Calculated properties

Compound, Case, Functional, Remark, Result
5L-WS2 in the AbA/CaC/AbA/CaC/AbA configuration, "site order: bottom to top, uppercase = anion", LDA, not checked against measurements, a (fixed at the monolayer value) 3.131 angstrom; electrostatic potential difference (vacuum above minus vacuum below) 0.0 mV; out-of-plane 2D polarization (positive upward) 0.000 pC/m
"MoS2 (5 ML, layer sequence AbA BcB AbA BcB AbA)", "site order: bottom to top, uppercase = anion", rev-vdW-DF2, not checked against measurements, a (fixed at the monolayer value) 3.163 angstrom; Eb per interface 22.66 meV/Å²; electrostatic potential difference (vacuum above minus vacuum below) 0.0 mV; out-of-plane 2D polarization (positive upward) 0.000 pC/m
3-layer stack of BN in Ab Ca Ab stacking, "site order: bottom to top, uppercase = anion", rev-vdW-DF2, not checked against measurements, a (fixed at the monolayer value) 2.509 angstrom; Eb per interface 20.84 meV/Å²; electrostatic potential difference (vacuum above minus vacuum below) 0.0 mV; out-of-plane 2D polarization (positive upward) 0.000 pC/m
5-layer stack of WSe2 in AbA BcB CbC BaB AbA stacking, "site order: bottom to top, uppercase = anion", LDA, not checked against measurements, a (fixed at the monolayer value) 3.252 angstrom; electrostatic potential difference (vacuum above minus vacuum below) -131.6 mV; out-of-plane 2D polarization (positive upward) -1.165 pC/m
"stack of α-In2Se3 (fourfold side down), α-In2Se3 (fourfold side up) and α-In2Se3 (fourfold side down) (bottom to top) in AbBcA BaCcB CaAbC stacking", "site order: bottom to top, uppercase = anion", r2SCAN+rVV10, not checked against measurements, a (fixed at the monolayer value) 4.028 angstrom; magnitude of the electrostatic potential step across a lone α-In2Se3 layer on this lattice 1.364 V; Eb per interface 15.64 meV/Å²; electrostatic potential difference (vacuum above minus vacuum below) -1345.7 mV; out-of-plane 2D polarization (positive upward) -11.915 pC/m